YGaAlN3 (space group Cm), +1.5% uniaxial strain along [100] by DFT-PBE -> longest Ga–X distance (X = first-shell neighbor) 2.007 Å, average strain perpendicular to the loading direction -0.512 %
Ni3Zn3GaSb (nickel zinc gallium antimonide) (space group No. 38) by DFT-PBEsol -> longest Ga–X distance (X = first-shell neighbor) 2.898 Å
ordered In0.8Ga0.2As (space group No. 44) by DFT-r2SCAN -> longest Ga–X distance (X = first-shell neighbor) 2.521 Å
ordered LiGaSe1.5S0.5 (space group No. 8), biaxial ε_∥ = +1%, (001) plane by DFT-PBEsol -> longest Ga–X distance (X = first-shell neighbor) 2.542 Å, strain perpendicular to the (001) plane -0.966 %
GaB3N2As2 (space group No. 25), at 4 GPa by rev-vdW-DF2 -> longest Ga–X distance (X = first-shell neighbor) 1.807 Å, relative volume change -7.905 %
Ga2AlPAs2 (space group No. 8), biaxial ε_∥ = -1%, (001) plane by DFT-PBEsol -> longest Ga–X distance (X = first-shell neighbor) 2.445 Å, strain perpendicular to the (001) plane 0.770 %
ordered Ga0.75Al0.25As (space group No. 8), uniaxial strain ∥ [001]: +4.5% by DFT-PBEsol -> longest Ga–X distance (X = first-shell neighbor) 2.509 Å, average strain perpendicular to the loading direction -1.218 %
InGa4AlN6 (indium gallium aluminum nitride) (space group No. 8), biaxial ε_∥ = +2%, (010) plane by DFT-PBEsol -> longest Ga–X distance (X = first-shell neighbor) 2.034 Å, strain perpendicular to the (010) plane -1.207 %